According to r²SCAN+rVV10, a freestanding ZrO2 membrane with (-111) faces and 5 cation layers, derived from the monoclinic P21/c polymorph (NH substituted for O on both faces, 4 per face per 44 Å² cell) (remark: not checked against measurements) has an average metal–oxygen bond distance for surface O bonded to 3 cations of 2.12 Å, an avg. Bader charge of surface O (CN = 3) of -1.33 e, an average metal–oxygen bond distance for surface O bonded to 4 cations of 2.21 Å and an avg. Bader charge of surface O (CN = 4) of -1.37 e.
According to r²SCAN+rVV10, a freestanding HfO2 membrane with (-111) faces and 5 cation layers, derived from the monoclinic P21/c polymorph (H2O coverage of 2 per 44 Å² on each side) (remark: not checked against measurements) has an average metal–oxygen bond distance for surface O bonded to 3 cations of 2.12 Å, an avg. Bader charge of surface O (CN = 3) of -1.32 e, an average metal–oxygen bond distance for surface O bonded to 4 cations of 2.17 Å, an avg. Bader charge of surface O (CN = 4) of -1.35 e, a ⟨M–OH⟩ bond length for surface OH on 1 metal center of 2.08 Å and a mean Bader charge of surface μ_1-OH of -0.69 e.
At the r²SCAN+rVV10 level, a freestanding (111)-oriented Hf0.5Zr0.5O2 thin film 5 cation layers thick, cut from the ferroelectric orthorhombic Pca2_1 phase (spontaneous polarization along c, Hf/Zr/Hf/Zr plane sequence, top and bottom surfaces each with 5 H2O added per 45 Å²) (remark: not checked against measurements) shows a mean cation–O bond length for 3-coordinate O on the negatively polarized surface of 2.11 Å, an average partial charge (Bader) of O with cation coordination number 3 at the negative polar surface of -1.32 e, a mean cation–O bond length for 4-coordinate O on the negatively polarized surface of 2.18 Å, an average partial charge (Bader) of O with cation coordination number 4 at the negative polar surface of -1.34 e, an average bond length of OH coordinated to 1 cation on the negatively polarized surface of 2.08 Å and an average Bader charge of OH coordinated to 1 cation on the negatively polarized surface of -0.67 e.